Relaxed structures from a DFT study of the reaction N-WF3(NH2)2* + NH3 → N-WF2(NH2)3* + HF (co-reactant's ligand exchange; following N-H* + WF6 → N-WF5* + HF and then N-WF5* + NH3 → N-WF4(NH2)* + HF and then N-WF4(NH2)* + NH3 → N-WF3(NH2)2* + HF; the grafted W is bonded to one N of the surface; one surface proton has also moved) on β-Si3N4(0001) with 6.0 NH2 and 6.0 NH per nm²

They can include metastable forms, forms that only their symmetry keeps from distorting, and reference structures, such as a clean host or a free molecule. Many lattices were held, and may come from another functional. Learned potentials proposed many of the starting structures, and made any amorphous part.

A slab (4 F, 46 H, 70 N, 45 Si and 1 W atoms), relaxed in r2SCAN+rVV10 with the first 60 atoms held:
166
Lattice="13.1581 0 0 -6.5791 11.3953 0 0 0 25" pbc="T T F"
H 10.907 0.976 6
H 6.859 1.361 6
H 1.971 1.461 6
H 4.328 4.775 6
H 0.28 5.159 6
H 8.55 5.26 6
H -2.251 8.573 6
H 6.859 8.958 6
H 1.971 9.058 6
H 4.546 1.866 6.36
H -0.657 2.727 6.36
H 9.269 3.005 6.359
H -2.033 5.664 6.36
H 5.922 6.525 6.36
H 2.689 6.803 6.359
H 4.546 9.463 6.36
H -0.657 10.323 6.36
H -3.89 10.602 6.359
N 8.772 0 7.197
Si 10.487 0.212 7.197
Si 7.731 1.379 7.197
Si 1.52 2.207 7.197
N -0.203 2.392 7.197
N 4.609 2.426 7.197
N 8.752 2.779 7.197
N 2.193 3.798 7.197
Si 3.908 4.011 7.197
Si 1.152 5.177 7.197
Si 8.099 6.006 7.197
N -1.97 6.225 7.197
N 6.376 6.191 7.197
N 2.173 6.577 7.197
N -4.386 7.597 7.197
Si -2.672 7.809 7.197
Si 7.731 8.975 7.197
Si 1.52 9.804 7.197
N -0.203 9.989 7.197
N 4.609 10.023 7.197
N -4.406 10.375 7.197
N 4.386 0 8.649
N 10.985 1.02 8.649
N 1.97 1.372 8.649
N 6.783 1.406 8.649
Si 5.059 1.591 8.649
Si -1.152 2.42 8.649
Si 9.251 3.586 8.649
N -2.193 3.799 8.649
N 4.406 4.818 8.649
N 0.203 5.205 8.649
N 8.549 5.171 8.649
Si -1.52 5.389 8.649
Si 5.427 6.218 8.649
Si 2.672 7.384 8.649
N 4.386 7.597 8.649
N -2.173 8.617 8.649
N 1.97 8.969 8.649
N 6.782 9.003 8.649
Si 5.059 9.188 8.649
Si -1.152 10.017 8.649
Si -3.908 11.183 8.649
Si 10.495 0.2 10.105
Si 7.741 1.39 10.103
Si 1.503 2.207 10.099
N -0.22 2.398 10.095
N 4.62 2.418 10.095
N 8.76 2.793 10.095
N 2.188 3.8 10.123
Si 3.91 3.998 10.1
Si 1.153 5.181 10.097
Si 8.09 6.007 10.103
N -1.963 6.215 10.09
N 6.362 6.184 10.094
N 2.189 6.58 10.099
N -4.385 7.597 10.122
Si -2.667 7.802 10.103
Si 7.74 8.987 10.109
Si 1.5 9.808 10.099
N -0.22 9.985 10.096
N 4.618 10.007 10.099
N -4.397 10.391 10.092
N 2.194 11.39 10.126
N 1.96 1.384 11.549
Si 2.708 7.434 11.501
Si -3.905 11.204 11.55
N 4.393 0.003 11.636
N 10.985 1.004 11.555
N 6.801 1.419 11.554
Si 5.086 1.585 11.552
Si -1.171 2.408 11.554
Si 9.237 3.604 11.562
N 10.96 3.801 11.643
N 4.381 4.816 11.557
N 0.208 5.24 11.554
N 8.522 5.179 11.56
Si -1.527 5.391 11.553
Si 5.423 6.199 11.551
N 4.402 7.598 11.633
N -2.167 8.599 11.555
N 1.936 8.958 11.56
N 6.81 9.016 11.567
Si 5.1 9.196 11.564
Si -1.165 10.004 11.561
N -0.147 2.44 12.922
N 4.589 2.452 12.935
N 8.748 2.732 12.944
N 6.412 6.216 12.94
N -2.036 6.254 12.933
N -0.158 10.018 12.941
N 4.56 10.052 12.927
N -4.398 10.348 12.929
Si 10.484 0.228 13.033
Si 7.724 1.367 13.025
Si 1.543 2.203 13.017
Si 3.916 4.006 13.027
Si 1.094 5.089 13.017
Si 8.11 6.019 13.028
N 2.2 6.544 12.993
Si -2.697 7.834 13.024
Si 1.535 9.826 13.022
N 8.776 0.006 13.15
N 2.202 3.806 13.141
Si 7.736 8.992 13.06
N 8.759 7.605 13.159
H 3.059 6.294 13.529
H 4.213 1.824 13.646
H 9.499 2.685 13.636
H -2.48 5.625 13.606
H 1.786 7.274 13.612
H -3.67 10.343 13.643
H -0.506 10.686 13.631
H -0.522 3.034 13.66
H 5.976 6.776 13.67
H 4.47 9.463 13.75
N 10.918 1.135 14.428
N 6.742 1.271 14.44
N 2.105 1.408 14.432
N 4.286 4.913 14.415
N 0.137 5.148 14.422
N 8.676 5.199 14.431
H -0.602 5.841 14.436
N -2.255 8.726 14.426
N 1.982 8.913 14.41
H 11.905 1.323 14.548
H 1.793 0.465 14.618
H 6.115 2.037 14.642
H 8.374 4.249 14.595
H 5.212 5.231 14.647
H -1.276 8.879 14.618
N 6.923 9.138 14.55
H 6.312 9.936 14.674
H 6.508 8.358 15.039
H 3.648 4.992 15.194
F 4.419 7.748 15.162
H 10.556 0.697 15.27
H 7.256 0.993 15.268
H 2.096 1.972 15.273
H 0.67 5.178 15.284
H 8.666 5.746 15.283
H -2.782 8.51 15.263
F 2.276 6.616 15.924
W 2.768 8.473 15.958
F 3.801 10.076 16.017
H 0.408 9.474 16.716
N 1.277 9.078 17.042
F 3.549 8.122 17.695
H 1.32 9.014 18.051

A slab (3 F, 48 H, 71 N, 45 Si and 1 W atoms), relaxed in r2SCAN+rVV10 with the first 60 atoms held:
168
Lattice="13.1581 0 0 -6.5791 11.3953 0 0 0 25" pbc="T T F"
H 10.907 0.976 6
H 6.859 1.361 6
H 1.971 1.461 6
H 4.328 4.775 6
H 0.28 5.159 6
H 8.55 5.26 6
H -2.251 8.573 6
H 6.859 8.958 6
H 1.971 9.058 6
H 4.546 1.866 6.36
H -0.657 2.727 6.36
H 9.269 3.005 6.359
H -2.033 5.664 6.36
H 5.922 6.525 6.36
H 2.689 6.803 6.359
H 4.546 9.463 6.36
H -0.657 10.323 6.36
H -3.89 10.602 6.359
N 8.772 0 7.197
Si 10.487 0.212 7.197
Si 7.731 1.379 7.197
Si 1.52 2.207 7.197
N -0.203 2.392 7.197
N 4.609 2.426 7.197
N 8.752 2.779 7.197
N 2.193 3.798 7.197
Si 3.908 4.011 7.197
Si 1.152 5.177 7.197
Si 8.099 6.006 7.197
N -1.97 6.225 7.197
N 6.376 6.191 7.197
N 2.173 6.577 7.197
N -4.386 7.597 7.197
Si -2.672 7.809 7.197
Si 7.731 8.975 7.197
Si 1.52 9.804 7.197
N -0.203 9.989 7.197
N 4.609 10.023 7.197
N -4.406 10.375 7.197
N 4.386 0 8.649
N 10.985 1.02 8.649
N 1.97 1.372 8.649
N 6.783 1.406 8.649
Si 5.059 1.591 8.649
Si -1.152 2.42 8.649
Si 9.251 3.586 8.649
N -2.193 3.799 8.649
N 4.406 4.818 8.649
N 0.203 5.205 8.649
N 8.549 5.171 8.649
Si -1.52 5.389 8.649
Si 5.427 6.218 8.649
Si 2.672 7.384 8.649
N 4.386 7.597 8.649
N -2.173 8.617 8.649
N 1.97 8.969 8.649
N 6.782 9.003 8.649
Si 5.059 9.188 8.649
Si -1.152 10.017 8.649
Si -3.908 11.183 8.649
Si 10.496 0.2 10.103
Si 7.742 1.386 10.101
Si 1.504 2.206 10.101
N -0.222 2.397 10.096
N 4.62 2.418 10.093
N 8.759 2.792 10.095
N 2.187 3.8 10.121
Si 3.909 3.999 10.105
Si 1.153 5.181 10.098
Si 8.088 6.011 10.101
N -1.963 6.213 10.091
N 6.361 6.184 10.095
N 2.185 6.584 10.1
N -4.384 7.599 10.119
Si -2.667 7.801 10.103
Si 7.74 8.989 10.108
Si 1.501 9.807 10.103
N -0.219 9.982 10.097
N 4.619 10.008 10.098
N -4.397 10.391 10.093
N 2.196 11.389 10.125
N 1.961 1.382 11.549
N 6.801 1.409 11.549
Si 5.084 1.576 11.545
Si 2.709 7.439 11.498
N 10.984 1.005 11.554
Si -1.169 2.407 11.559
Si 9.234 3.612 11.553
N 4.376 4.815 11.566
N 0.209 5.239 11.555
N 8.527 5.188 11.557
Si -1.525 5.392 11.555
Si 5.419 6.195 11.553
N 4.401 7.6 11.628
N -2.165 8.595 11.557
N 1.938 8.964 11.569
N 6.809 9.015 11.564
Si 5.1 9.196 11.561
Si -1.161 9.998 11.563
Si -3.907 11.201 11.553
N -2.186 11.389 11.636
N 10.959 3.8 11.651
N -0.142 2.437 12.927
N 4.596 2.441 12.921
N 8.717 2.748 12.931
N 6.407 6.212 12.94
N -2.041 6.253 12.934
N -0.152 10.008 12.947
N 4.561 10.058 12.924
N -4.406 10.346 12.934
Si 10.473 0.226 13.026
Si 7.71 1.37 13.026
Si 1.555 2.204 13.02
Si 3.929 3.994 13.049
Si 1.1 5.084 13.018
Si 8.102 6.022 13.025
N 2.195 6.551 12.988
Si -2.7 7.834 13.026
Si 1.543 9.827 13.044
N 2.21 3.807 13.134
Si 7.729 8.988 13.06
N 8.77 0.018 13.156
N 8.758 7.603 13.158
H 3.045 6.358 13.545
H -0.491 3.069 13.648
H -2.472 5.62 13.611
H 1.751 7.269 13.595
H -3.679 10.346 13.649
H -0.515 10.663 13.641
H 4.252 1.818 13.651
H 9.396 2.847 13.677
H 5.937 6.696 13.702
H 4.442 9.451 13.733
N 6.747 1.285 14.448
N 2.117 1.416 14.435
N 0.133 5.136 14.418
N 8.65 5.197 14.442
H -0.604 5.832 14.417
N -2.259 8.725 14.427
N 2.011 8.948 14.448
N 10.964 0.996 14.478
N 4.363 4.734 14.505
N 6.901 9.137 14.546
H 11.896 1.372 14.574
H -1.282 8.892 14.62
H 6.332 9.97 14.643
H 1.802 0.481 14.65
H 6.111 2.033 14.685
H 8.224 4.304 14.651
H 5.299 5.064 14.673
F 4.369 7.606 14.977
H 6.374 8.374 14.956
H 10.304 1.427 15.105
H 3.699 5.168 15.136
H 7.197 0.893 15.265
H 2.177 1.996 15.262
H 0.691 5.219 15.264
H 8.658 5.784 15.268
H -2.791 8.525 15.263
F 2.353 6.393 15.747
H 3.941 10.744 15.715
W 2.758 8.329 15.958
N 3.764 9.955 16.33
H 0.234 8.801 16.74
N 1.154 8.538 17.057
H 4.378 9.954 17.134
F 3.596 7.779 17.624
H 1.158 8.244 18.024

A slab (3 F, 48 H, 71 N, 45 Si and 1 W atoms), relaxed in r2SCAN+rVV10 with the first 60 atoms held:
168
Lattice="13.1581 0 0 -6.5791 11.3953 0 0 0 25" pbc="T T F"
H 10.907 0.976 6
H 6.859 1.361 6
H 1.971 1.461 6
H 4.328 4.775 6
H 0.28 5.159 6
H 8.55 5.26 6
H -2.251 8.573 6
H 6.859 8.958 6
H 1.971 9.058 6
H 4.546 1.866 6.36
H -0.657 2.727 6.36
H 9.269 3.005 6.359
H -2.033 5.664 6.36
H 5.922 6.525 6.36
H 2.689 6.803 6.359
H 4.546 9.463 6.36
H -0.657 10.323 6.36
H -3.89 10.602 6.359
N 8.772 0 7.197
Si 10.487 0.212 7.197
Si 7.731 1.379 7.197
Si 1.52 2.207 7.197
N -0.203 2.392 7.197
N 4.609 2.426 7.197
N 8.752 2.779 7.197
N 2.193 3.798 7.197
Si 3.908 4.011 7.197
Si 1.152 5.177 7.197
Si 8.099 6.006 7.197
N -1.97 6.225 7.197
N 6.376 6.191 7.197
N 2.173 6.577 7.197
N -4.386 7.597 7.197
Si -2.672 7.809 7.197
Si 7.731 8.975 7.197
Si 1.52 9.804 7.197
N -0.203 9.989 7.197
N 4.609 10.023 7.197
N -4.406 10.375 7.197
N 4.386 0 8.649
N 10.985 1.02 8.649
N 1.97 1.372 8.649
N 6.783 1.406 8.649
Si 5.059 1.591 8.649
Si -1.152 2.42 8.649
Si 9.251 3.586 8.649
N -2.193 3.799 8.649
N 4.406 4.818 8.649
N 0.203 5.205 8.649
N 8.549 5.171 8.649
Si -1.52 5.389 8.649
Si 5.427 6.218 8.649
Si 2.672 7.384 8.649
N 4.386 7.597 8.649
N -2.173 8.617 8.649
N 1.97 8.969 8.649
N 6.782 9.003 8.649
Si 5.059 9.188 8.649
Si -1.152 10.017 8.649
Si -3.908 11.183 8.649
Si 10.498 0.199 10.108
Si 7.741 1.391 10.105
Si 1.503 2.208 10.099
N -0.222 2.396 10.095
N 4.623 2.42 10.093
N 8.762 2.792 10.096
N 2.188 3.801 10.122
Si 3.91 3.999 10.101
Si 1.153 5.182 10.098
Si 8.091 6.007 10.103
N -1.963 6.214 10.09
N 6.364 6.184 10.091
N 2.188 6.581 10.097
N -4.385 7.598 10.124
Si -2.667 7.801 10.103
Si 7.739 8.989 10.109
Si 1.498 9.809 10.099
N -0.221 9.99 10.092
N 4.618 10.005 10.101
N -4.4 10.393 10.093
N 2.196 11.391 10.135
Si 5.426 6.196 11.548
Si 2.709 7.435 11.497
N 4.385 0.009 11.629
N 10.994 0.995 11.567
N 1.956 1.389 11.551
N 6.804 1.419 11.558
Si 5.086 1.587 11.551
Si -1.167 2.408 11.559
Si 9.241 3.603 11.562
N -2.195 3.8 11.645
N 4.385 4.815 11.556
N 0.212 5.245 11.557
N 8.528 5.178 11.559
Si -1.523 5.392 11.555
N 4.403 7.594 11.628
N -2.165 8.6 11.554
N 1.929 8.957 11.56
N 6.809 9.018 11.568
Si 5.098 9.19 11.566
Si -1.174 10.012 11.551
Si -3.913 11.209 11.55
N -0.139 2.459 12.924
N 4.587 2.454 12.931
N 8.758 2.721 12.943
N 6.424 6.221 12.928
N -2.036 6.256 12.933
N -0.17 10.046 12.926
N 4.535 10.023 12.935
N -4.407 10.352 12.93
Si 10.486 0.21 13.038
Si 7.724 1.364 13.034
Si 1.553 2.218 13.019
Si 3.926 4.013 13.037
Si 1.103 5.102 13.021
Si 8.119 6.021 13.025
N 2.213 6.549 12.985
Si -2.689 7.839 13.028
Si 1.514 9.818 13.025
N 2.211 3.819 13.141
Si 7.736 8.988 13.059
N -4.391 7.607 13.165
N 2.195 11.391 13.191
H 3.071 6.311 13.518
H 4.213 1.828 13.644
H 9.501 2.69 13.642
H -0.501 3.078 13.65
H -2.474 5.627 13.61
H 1.803 7.283 13.61
H -3.682 10.356 13.646
H -0.509 10.726 13.608
H 5.979 6.748 13.674
H 4.402 9.417 13.745
N 10.98 1.101 14.427
N 6.725 1.288 14.434
H 11.962 1.349 14.446
N 2.113 1.423 14.434
N 4.35 4.873 14.434
N 0.154 5.175 14.431
N 8.675 5.195 14.429
H -0.594 5.858 14.427
N -2.245 8.728 14.424
N 1.873 8.873 14.41
N 6.909 9.128 14.543
H 1.79 0.488 14.639
H 6.086 2.047 14.626
H 8.364 4.249 14.595
H 5.299 5.131 14.643
H -1.29 9.006 14.591
H 6.271 9.908 14.638
H 6.505 8.344 15.039
H 3.698 5.158 15.157
H 10.735 0.634 15.294
H 7.169 0.957 15.28
H 2.139 2 15.266
H 0.714 5.264 15.274
H 8.679 5.742 15.281
F 4.304 7.994 15.342
H -2.785 8.595 15.266
F 2.452 6.416 15.839
H 2.533 11.052 15.84
W 2.494 8.406 16.023
H -0.135 8.101 16.39
N 2.912 10.297 16.394
N 0.739 8.226 16.879
H 3.216 10.586 17.314
H 0.685 7.88 17.828
F 3.223 8.212 17.804

A slab (3 F, 48 H, 71 N, 45 Si and 1 W atoms), relaxed in r2SCAN+rVV10 with the first 60 atoms held:
168
Lattice="13.1581 0 0 -6.5791 11.3953 0 0 0 25" pbc="T T F"
H 10.907 0.976 6
H 6.859 1.361 6
H 1.971 1.461 6
H 4.328 4.775 6
H 0.28 5.159 6
H 8.55 5.26 6
H -2.251 8.573 6
H 6.859 8.958 6
H 1.971 9.058 6
H 4.546 1.866 6.36
H -0.657 2.727 6.36
H 9.269 3.005 6.359
H -2.033 5.664 6.36
H 5.922 6.525 6.36
H 2.689 6.803 6.359
H 4.546 9.463 6.36
H -0.657 10.323 6.36
H -3.89 10.602 6.359
N 8.772 0 7.197
Si 10.487 0.212 7.197
Si 7.731 1.379 7.197
Si 1.52 2.207 7.197
N -0.203 2.392 7.197
N 4.609 2.426 7.197
N 8.752 2.779 7.197
N 2.193 3.798 7.197
Si 3.908 4.011 7.197
Si 1.152 5.177 7.197
Si 8.099 6.006 7.197
N -1.97 6.225 7.197
N 6.376 6.191 7.197
N 2.173 6.577 7.197
N -4.386 7.597 7.197
Si -2.672 7.809 7.197
Si 7.731 8.975 7.197
Si 1.52 9.804 7.197
N -0.203 9.989 7.197
N 4.609 10.023 7.197
N -4.406 10.375 7.197
N 4.386 0 8.649
N 10.985 1.02 8.649
N 1.97 1.372 8.649
N 6.783 1.406 8.649
Si 5.059 1.591 8.649
Si -1.152 2.42 8.649
Si 9.251 3.586 8.649
N -2.193 3.799 8.649
N 4.406 4.818 8.649
N 0.203 5.205 8.649
N 8.549 5.171 8.649
Si -1.52 5.389 8.649
Si 5.427 6.218 8.649
Si 2.672 7.384 8.649
N 4.386 7.597 8.649
N -2.173 8.617 8.649
N 1.97 8.969 8.649
N 6.782 9.003 8.649
Si 5.059 9.188 8.649
Si -1.152 10.017 8.649
Si -3.908 11.183 8.649
Si 10.495 0.2 10.105
Si 7.74 1.39 10.103
Si 1.504 2.206 10.1
N -0.22 2.397 10.095
N 4.619 2.418 10.095
N 8.76 2.793 10.095
N 2.188 3.799 10.123
Si 3.909 3.998 10.099
Si 1.153 5.181 10.097
Si 8.091 6.007 10.103
N -1.964 6.214 10.089
N 6.362 6.185 10.093
N 2.19 6.579 10.098
N -4.385 7.598 10.124
Si -2.667 7.802 10.103
Si 7.74 8.989 10.108
Si 1.5 9.808 10.1
N -0.221 9.988 10.096
N 4.618 10.006 10.099
N -4.397 10.392 10.094
N 2.194 11.391 10.124
Si 5.424 6.198 11.55
Si 2.704 7.433 11.502
N 4.393 0.006 11.642
N 10.991 1 11.557
N 1.961 1.386 11.551
N 6.799 1.422 11.554
Si 5.085 1.589 11.556
Si -1.168 2.406 11.557
Si 9.239 3.601 11.563
N 10.961 3.799 11.644
N 4.382 4.817 11.555
N 0.207 5.24 11.553
N 8.526 5.177 11.559
Si -1.526 5.389 11.552
N 4.401 7.596 11.64
N -2.168 8.601 11.555
N 1.936 8.957 11.556
N 6.808 9.018 11.566
Si 5.097 9.194 11.564
Si -1.163 10.005 11.563
Si -3.905 11.205 11.552
N -0.148 2.438 12.927
N 4.591 2.46 12.942
N 8.75 2.728 12.944
N 6.419 6.213 12.934
N -2.039 6.253 12.93
N -0.156 10.014 12.942
N 4.55 10.044 12.931
N -4.399 10.345 12.931
Si 10.478 0.225 13.03
Si 7.725 1.362 13.022
Si 1.544 2.209 13.018
Si 3.914 4.016 13.027
Si 1.09 5.099 13.02
Si 8.117 6.017 13.026
N 2.194 6.551 12.993
Si -2.694 7.834 13.024
Si 1.538 9.815 13.029
N 8.773 0.001 13.137
N 2.201 3.814 13.143
Si 7.736 8.988 13.054
N 8.761 7.605 13.165
H 3.052 6.297 13.526
H 4.204 1.832 13.648
H 9.5 2.677 13.637
H -2.478 5.623 13.606
H 1.799 7.296 13.618
H -3.669 10.338 13.644
H -0.505 10.68 13.633
H -0.519 3.04 13.661
H 5.988 6.769 13.668
H 4.344 9.436 13.72
N 10.908 1.108 14.441
N 6.747 1.264 14.442
N 2.114 1.414 14.431
N 4.29 4.95 14.402
N 0.126 5.142 14.422
N 8.677 5.195 14.43
H -0.608 5.84 14.431
N -2.245 8.719 14.43
N 2.005 8.908 14.399
N 6.894 9.141 14.532
H 1.804 0.47 14.616
H 11.893 1.311 14.557
H 6.115 2.027 14.641
H 8.381 4.242 14.588
H 5.234 5.204 14.641
H -1.26 8.839 14.618
H 6.239 9.913 14.565
H 6.47 8.362 15.018
H 3.66 5.029 15.188
H 10.563 0.604 15.261
H 7.277 1.006 15.267
H 2.099 1.978 15.272
H 0.671 5.201 15.277
H 8.673 5.738 15.283
H -2.761 8.479 15.266
F 4.399 7.924 15.533
F 2.24 6.587 15.836
W 2.585 8.491 16.055
H 0.224 9.709 16.375
N 3.633 10.152 16.495
H 4.626 9.982 16.614
N 0.951 9.188 16.846
H 3.299 10.668 17.299
H 0.802 9.133 17.846
F 2.827 7.907 17.906

A slab (3 F, 48 H, 71 N, 45 Si and 1 W atoms), relaxed in r2SCAN+rVV10 with the first 60 atoms held:
168
Lattice="13.1581 0 0 -6.5791 11.3953 0 0 0 25" pbc="T T F"
H 10.907 0.976 6
H 6.859 1.361 6
H 1.971 1.461 6
H 4.328 4.775 6
H 0.28 5.159 6
H 8.55 5.26 6
H -2.251 8.573 6
H 6.859 8.958 6
H 1.971 9.058 6
H 4.546 1.866 6.36
H -0.657 2.727 6.36
H 9.268 3.005 6.359
H -2.033 5.664 6.36
H 5.922 6.525 6.36
H 2.69 6.803 6.359
H 4.546 9.463 6.36
H -0.657 10.323 6.36
H -3.89 10.602 6.359
N 8.772 0 7.197
Si 10.487 0.212 7.197
Si 7.731 1.378 7.197
Si 1.52 2.207 7.197
N -0.203 2.392 7.197
N 4.609 2.426 7.197
N 8.752 2.779 7.197
N 2.193 3.798 7.197
Si 3.908 4.011 7.197
Si 1.152 5.177 7.197
Si 8.099 6.006 7.197
N -1.97 6.225 7.197
N 6.376 6.19 7.197
N 2.173 6.577 7.197
N -4.386 7.597 7.197
Si -2.672 7.809 7.197
Si 7.731 8.975 7.197
Si 1.52 9.804 7.197
N -0.203 9.989 7.197
N 4.609 10.023 7.197
N -4.406 10.375 7.197
N 4.386 0 8.649
N 10.985 1.02 8.649
N 1.97 1.372 8.649
N 6.782 1.406 8.649
Si 5.059 1.591 8.649
Si -1.152 2.42 8.649
Si 9.251 3.586 8.649
N -2.193 3.798 8.649
N 4.406 4.818 8.649
N 0.203 5.205 8.649
N 8.549 5.171 8.649
Si -1.52 5.39 8.649
Si 5.427 6.218 8.649
Si 2.672 7.384 8.649
N 4.386 7.597 8.649
N -2.173 8.617 8.649
N 1.97 8.969 8.649
N 6.782 9.003 8.649
Si 5.059 9.188 8.649
Si -1.152 10.017 8.649
Si -3.908 11.183 8.649
Si 10.495 0.2 10.101
Si 7.741 1.388 10.101
Si 1.504 2.206 10.101
N -0.221 2.397 10.096
N 4.619 2.418 10.093
N 8.759 2.793 10.094
N 2.187 3.8 10.121
Si 3.909 4 10.106
Si 1.152 5.18 10.098
Si 8.088 6.01 10.102
N -1.963 6.213 10.091
N 6.36 6.185 10.096
N 2.185 6.583 10.1
N -4.385 7.598 10.119
Si -2.667 7.801 10.103
Si 7.74 8.988 10.108
Si 1.501 9.807 10.102
N -0.219 9.982 10.097
N 4.618 10.008 10.098
N -4.397 10.39 10.093
N 2.195 11.39 10.126
N 1.962 1.381 11.549
N 6.8 1.41 11.548
Si 5.083 1.576 11.545
Si 2.708 7.439 11.499
N 10.984 1.005 11.551
Si -1.168 2.407 11.558
Si 9.234 3.61 11.556
N 10.958 3.799 11.65
N 4.375 4.817 11.566
N 0.208 5.238 11.555
N 8.525 5.185 11.558
Si -1.527 5.39 11.555
Si 5.419 6.197 11.555
N 4.4 7.602 11.632
N -2.165 8.594 11.557
N 1.939 8.964 11.569
N 6.808 9.016 11.564
Si 5.1 9.199 11.563
Si -1.161 9.997 11.564
Si -3.907 11.199 11.555
N -2.186 11.389 11.637
N -0.141 2.43 12.925
N 4.596 2.442 12.921
N 8.725 2.745 12.935
N 6.409 6.212 12.94
N -2.04 6.252 12.936
N -0.153 10.006 12.949
N 4.56 10.064 12.927
N -4.405 10.345 12.937
Si 10.472 0.235 13.021
Si 7.709 1.373 13.025
Si 1.554 2.203 13.02
Si 3.928 3.994 13.048
Si 1.097 5.08 13.017
Si 8.103 6.02 13.027
N 2.193 6.549 12.988
Si -2.7 7.832 13.024
Si 1.542 9.828 13.042
N 2.209 3.806 13.135
Si 7.729 8.985 13.058
N 8.771 0.018 13.158
N 8.757 7.602 13.152
H 3.043 6.356 13.544
H 9.46 2.751 13.639
H -2.482 5.621 13.608
H 1.745 7.264 13.592
H -3.671 10.333 13.645
H -0.514 10.663 13.641
H 4.251 1.82 13.651
H -0.503 3.042 13.655
H 5.935 6.678 13.711
H 4.431 9.451 13.73
N 10.915 1.112 14.427
N 6.74 1.28 14.444
N 2.117 1.417 14.436
N 0.133 5.135 14.418
N 8.659 5.2 14.439
H -0.609 5.825 14.418
N -2.264 8.725 14.427
N 2.017 8.947 14.446
N 4.363 4.734 14.504
N 6.898 9.139 14.544
H 1.817 0.478 14.649
H 11.863 1.378 14.638
H 8.3 4.273 14.619
H -1.287 8.883 14.625
H 6.373 10 14.636
H 6.112 2.035 14.679
H 5.303 5.045 14.683
H 6.315 8.401 14.925
F 4.375 7.607 14.996
H 3.702 5.166 15.14
H 10.283 1.207 15.206
H 7.202 0.905 15.262
H 2.186 1.996 15.263
H 0.687 5.214 15.267
H 8.64 5.766 15.279
H -2.799 8.518 15.26
H 3.992 10.703 15.663
F 2.352 6.403 15.759
W 2.755 8.333 15.96
N 3.775 9.962 16.316
H 0.238 8.85 16.733
N 1.152 8.569 17.052
H 4.401 9.961 17.111
F 3.577 7.808 17.642
H 1.153 8.291 18.023
